Computed values

compound; case; theory; remark; result
diamond (C); Mg-Sn pair (Mg(C)–Sn(C)), charge +1, spin 1/2, about Cs symmetry, nucleus: C with 4 C at 1.52 to 1.55 Å, 2.37 Å from the atom with the most spin, mean of 4 alike; PBEsol on HSE06 geometries; -; "isotropic HFCC for ¹³C 5.78 MHz; anisotropic ¹³C HFC A_aniso (A∥ = A_iso + 2A_aniso) 2.21 MHz; spin-up minus spin-down electron count in the atom's Voronoi cell 0.015 electrons"
layer of atomic H on the ferromagnetic Co(0001) surface; 14.7 H atoms/nm²; BEEF-vdW on rescaled rev-vdW-DF2 geometries; the same calculation in rev-vdW-DF2 missed its lab check on pure metals; mean E_ads(H) per atom, ref. ½ H₂(g), exothermic < 0 -0.28 eV
otherwise H-covered cubic SiC(001)-2×1 (3C polytype); "reaction SiHCl(g) → SiHCl* (addition to dangling bonds; the Si atom bridges the two sites) at the two atoms of one dimer (bare Si and bare Si), 1.52 nm² cell"; r²SCAN+rVV10; "other bonds change too; the product isn't quite the equation's"; zero-point vibrational contribution to the energy of reaction, with the separated reactants as the zero of energy and the product as the final state 0.12 eV
interstitial oxygen near the interface between amorphous ZrO₂ and the underlying amorphous SiO₂; 0.8 Å into the amorphous ZrO2 from interface 1, bonded to 2 O at charge +2, bonded to 3 Zr at charge -2, Fermi level at the VBM of amorphous ZrO2, against O2 molecules; r²SCAN; "one site in one model; the defect moves or rebonds away from this site; not converged with the cell's size; its depth differs with its charge; not checked against measurements"; ΔE_f, charge state -2 2.73 eV